Calculated properties

Compound  Case  Functional  Remark  E_form, charge state 0 [eV]
interstitial oxygen in amorphous indium gallium zinc oxide (In:Ga:Zn = 1:1:2)  at a site where it rests at charge 0 as a peroxide ion, with O bonded to Ga at 2.13 Å, Zn at 2.16 Å, In at 2.22 Å, and O bonded to Ga at 1.91 Å, Zn at 2.10 Å, Zn at 2.11 Å, Fermi level at the conduction band minimum, against ½O2  HSE06  a learned potential made the glass; not checked against measurements, and a related check on crystals missed; one site in one model  1.21